Calculated properties

According to r2SCAN with HSE06 band edges, N on O's site in AlVO4 (I-4) has an E_ZPL (hole capture, initial charge -1) of 2.95 eV, a relaxation energy for hole capture in charge state -1 of 0.98 eV, an average phonon energy ⟨ħω⟩ for hole trapping at a defect of charge -1 of 93 meV, a HR factor S, lower limit (h⁺ capture, charge state -1) of 10.5, a classical nonradiative hole-trapping barrier (defect charge -1 before capture) of 0.99 eV and a luminescence band maximum for radiative capture of a hole by the defect with charge -1 of 1.97 eV. At the r2SCAN+rVV10 with HSE06 band edges level, the point defect Ti_Hf in CdI2-type HfS₂ shows a transition level ε(-/0) measured from the VBM of 1.53 eV and a transition level ε(-/0) measured down from the CBM of 0.33 eV. At the r²SCAN level, the (10-10) surface of PbBPO5 (P3121) (ending in O over O and PbP) shows a γ_surf of 0.45 J/m2. According to r²SCAN, the (001) facet of kukharenkoite-(La) (Ba₂LaC₃O₉F) (O-terminated, with C beneath) has a computed energy gap at the surface of 4.24 eV. According to r²SCAN, a random alloy of SrZrₓSn₁₋ₓO₃ (x = 0.75) (Pnma) has a ⟨d_NN(Zr–O)⟩ of 2.10 Å and a ⟨d_NN(Sn–O)⟩ of 2.07 Å. According to r²SCAN, the (010) surface of IrGe2 (C2/m) (ending in IrGe2 over IrGe2) has a γ_surf of 1.47 J/m2. According to r²SCAN, the Sr_La-V_La associate in hexagonal La₂O₃ (P3̄m1) (remark: the host may rearrange around Sr_La–v_La(0)) has a metastable transition level ε(-/0) measured from the VBM of 0.60 eV. At the r2SCAN+rVV10 level, the (101) surface of Rb2Se5 (P212121) (ending in Se over Se, Se and RbSe) shows an outward shift δz of outer Se atoms with respect to mid-slab of -0.51 Å. At the r2SCAN with HSE06 band edges level, a vanadium self-interstitial in Ba₃V₂O₁₈P₄ (P1̄) (in equilibrium with the competing phases the host would decompose into) (remark: further charges may be stable) shows a defect formation energy of the +5 charge state for E_F at the valence band edge of -5.41 eV, a defect formation energy of the +4 charge state for E_F at the valence band edge of -4.54 eV, a defect formation energy of the +3 charge state for E_F at the valence band edge of -3.22 eV, a defect formation energy of the +2 charge state for E_F at the valence band edge of -1.45 eV and a defect formation energy of the +1 charge state for E_F at the valence band edge of 0.85 eV. According to r²SCAN, the (010) facet of Ca₂P₂S₆ (P2₁/c) (terminated by half a plane of S, with half a plane of S and CaP beneath, from the bulk band edges) has a VBM depth below vacuum of 6.61 eV. At the HSE06 level, the point defect Li_Sr in feldspar-type Ga₂SrSi₂O₈ (remark: further charges may be stable) shows a transition level ε(-/0) measured from the VBM of 0.94 eV and a transition level ε(-/0) measured down from the CBM of 4.92 eV. At the r2SCAN+rVV10 level, the (001) surface of Cu(IO3)2 (P21/m) (ending in 2 O over I, from the bulk band edges) shows a VBM depth below vacuum of 5.88 eV. According to HSE06, C on B's site next to N on B's site in h-BN (P63/mmc) (remark: some electrons of C_B–N_B(-2) may be the host's own) has a total magnetic moment in charge state -2 of 1 μ_B. At the HSE06 level, the (001) facet of ZnCu₂SiSe₃S (Cm) (terminated by half a plane of Cu, with 2 Se beneath, from the bulk band edges) shows a conduction band minimum below the vacuum level of 3.27 eV. According to r2SCAN+U, a random alloy of GdVₓGa₁₋ₓO₃ (x = 0.75) (Pnma) has a ⟨d_NN(V–O)⟩ of 2.02 Å and a ⟨d_NN(Ga–O)⟩ of 2.00 Å. According to r2SCAN with HSE06 band edges, the point defect As_Si in α-quartz SiO₂ (under the most favorable growth conditions for the defect) has a defect formation energy of the +1 charge state for E_F at the valence band edge of -2.26 eV, a defect formation energy of the 0 charge state for E_F at the valence band edge of 1.96 eV and a defect formation energy of the -1 charge state for E_F at the valence band edge of 6.46 eV. At the HSE06 level, a random alloy of Ti2V2O7 (P1) shows a computed bandgap energy of 2.03 eV. At the r²SCAN level, a random alloy of Ba2V0.5As1.5O7 (P-1) shows a mixing energy of -1.2 meV per atom, a solid-solution interaction parameter W of -0.035 eV per shared site, a density ρ of 4.77 g/cc and a deviation from Vegard's law, (V − V_Vegard)/V_Vegard of 0.1 %. At the r2SCAN+rVV10 level, the (021) facet of C₁₆H₁₂N₂O₅Pb (C2/c) (terminated by H (out of PbOH₂), with H (out of CH), CH (out of C₂H₄), C (out of C₂O), half a plane of C, CH, H, CO (out of C₂O), CH₃ (out of C₂H₄), C, CH, C (out of CH), C₂N, PbOH (out of PbOH₂) and N beneath) shows a γ_surf of 0.16 J/m2. At the RPA+ on HSE06's orbitals level, In migration by the interstitial mechanism in ZrO2 (monoclinic, charge +3) (remark: this method missed its lab check) shows a migration energy within the (1̄ 0 2) plane of 2.30 eV. According to r²SCAN, the (110) facet of InPt₄Sm (F4̄3m) (terminated by half a plane of Pt, with SmPt₂In beneath) has a vacuum work function of 4.15 eV. According to r2SCAN with HSE06 band edges, the point defect O_F in AlYF₆ (Fm3̄m) has an emission linewidth at room temperature for electron capture by the 0 charge state of 0.87 eV. According to r²SCAN, the (101̄0) facet of Ga₂Co₃La (P6/mmm) (terminated by half a plane of Co, with Co beneath) has a local magnetic moment of the topmost Co atoms of 1.83 μ_B. At the r2SCAN+rVV10 level, the (001) facet of Sc₅Sb₄Te (Immm) (terminated by half a plane of ScTe, with Sb beneath) shows a γ_surf of 0.91 J/m2. At the r²SCAN level, a random alloy of Y₅Ge₂Sn₂ (Cmce) (remark: The cell didn't keep the structure that is given, since it was strained by 5%, so its values are those of a distorted form) shows a cell volume per atom of 26.4 Å^3/atom. At the r2SCAN+U level, the (021) facet of beta-RbMnCl₃·2H₂O (terminated by Cl₀.₅H (out of ClH), with half a plane of RbMnClH₂O₂, 0.5 Cl (out of ClH) and ClH beneath) shows a computed energy gap at the surface of 4.45 eV. At the r2SCAN with HSE06 band edges level, the point defect Ca_Te in CaBa₂TeO₆ (Fm3̄m) (remark: further charges may be stable) shows a transition level ε(2-/-) measured from the VBM of 2.07 eV, a transition level ε(2-/-) measured down from the CBM of 3.15 eV, a transition level ε(4-/3-) measured from the VBM of 2.67 eV and a transition level ε(4-/3-) measured down from the CBM of 2.55 eV. At the r2SCAN with HSE06 band edges level, Ga on Ge's site in Ag2GeO3 (P212121) (remark: further charges may be stable) shows a transition level ε(-/0) measured from the VBM of 0.59 eV and a transition level ε(-/0) measured down from the CBM of 0.72 eV. According to HSE06, the (110) facet of Mn₂Ca₃Si₃O₁₂ (I4₁/a) (terminated by half a plane of O, with Mn₄O₄ beneath, from the bulk band edges) has a conduction band minimum below the vacuum level of 3.72 eV. According to r²SCAN, a random alloy of MnₓZr₁₋ₓPt₃ (x = 0.5) (Pm3̄m) has a mixing energy of -11.9 meV per atom, a solid-solution interaction parameter W of -0.190 eV per shared site, a spin magnetisation per atom of 0.61 μB/atom, a density ρ of 17.46 g/cc and a deviation from Vegard's law, (V − V_Vegard)/V_Vegard of 0.4 %. At the r2SCAN+U level, the point defect Vac_Sr⁰ in VTiSr₃O₇ (I4mm) (Wyckoff 2a, (x, y, z) = (0, 0, 0.36), Sr-rich chemical potentials) shows a defect formation energy of 5.01 eV. According to r²SCAN, the (101) facet of tetragonal Nb₅Ge₃ (terminated by half a plane of Nb, with Ge beneath) has a direction-averaged surface stress (tensile positive) of 2.4 N/m.